Simulation summary

At the DFT-PBEsol level, D022 Ni₃Mo(100) (3.5 Å thick film) shows a N(E) within ~0.2 eV of EF of 1.620 states/eV per atom.
At the DFT-HSE06 level, MoZrGe(100) (space group Pnma) (10.5 Å thick film) shows a N(E) within ~0.2 eV of EF of 0.453 states/eV per atom.
According to DFT-PBEsol, Ni₃Pt₂Fe₂(001) (space group I4/mmm) (12.4 Å thick film) has a N(E) within ~0.2 eV of EF of 1.250 states/eV per atom, a spin polarisation in the vicinity of the Fermi level of -66.45 % and a maximum spin magnetic moment on a single atom of 2.998 μB.
At the DFT-HSE06 level, a (101̄0)-oriented slab of AgAu₅ (t_film ≈ 9 Å, surface ∥ parent {11-20}_hex) shows a N(E) within ~0.2 eV of EF of 0.217 states/eV per atom.
At the DFT-PBEsol level, the (001) surface of ScBN2 (space group C2/m) (14.6 Å film) shows a N(E) within ~0.2 eV of EF of 0.132 states/eV per atom.
According to r2SCAN+SOC, Al₄PdIr₂La(101̄0) (space group R3̄m) (4.9 Å thick film) (remark: doubtful) has a N(E) within ~0.2 eV of EF of 0.478 states/eV per atom.
At the HSE12s level, the (010) surface of ScHfAu4 (space group C2/m) (3.5 Å film) shows a N(E) within ~0.2 eV of EF of 0.593 states/eV per atom.
According to HISS+SOC, the (110) surface of Ir2ZnAl (space group Fm-3m) (8.5 Å film) has a N(E) within ~0.2 eV of EF of 0.267 states/eV per atom.
At the r2SCAN+rVV10 level, Ni₅Ti₃(110) (space group P4/mmm) (6.5 Å thick film) shows a N(E) within ~0.2 eV of EF of 0.735 states/eV per atom.
At the rMS-RPBEl level, a (100) film of Ti2C (about 10 Å thick, with Cr for the outermost Ti) shows a N(E) within ~0.2 eV of EF of 0.657 states/eV per atom, a spin polarisation in the vicinity of the Fermi level of 21.60 % and a maximum spin magnetic moment on a single atom of 2.866 μB.
According to BLYP, Al₃NiCa₃Si₂(101̄0) (space group P6̄2m) (17.7 Å thick film) has a N(E) within ~0.2 eV of EF of 0.566 states/eV per atom.
According to HSE12, a (110) film of La3RhAu (about 12 Å thick (on the ordered crystal's own axes)) has a N(E) within ~0.2 eV of EF of 0.764 states/eV per atom.
At the DFT-PBEsol level, V5Mo (space group Cmmm) shows a N(E) within ~0.2 eV of EF of 1.402 states/eV per atom.
According to WC, GaRh₂Mn(110) (space group Fm3̄m) (10.6 Å thick film) has a N(E) within ~0.2 eV of EF of 0.819 states/eV per atom, a spin polarisation in the vicinity of the Fermi level of 48.43 % and a maximum spin magnetic moment on a single atom of 3.775 μB.
At the vdW-DF2 level, AlPtY(010) (space group Pnma) (8.7 Å thick film) shows a N(E) within ~0.2 eV of EF of 0.641 states/eV per atom.
At the DFT-r2SCAN level, In₈Co(101̄0) (space group P6̄2m) (20.2 Å thick film) shows a N(E) within ~0.2 eV of EF of 0.494 states/eV per atom.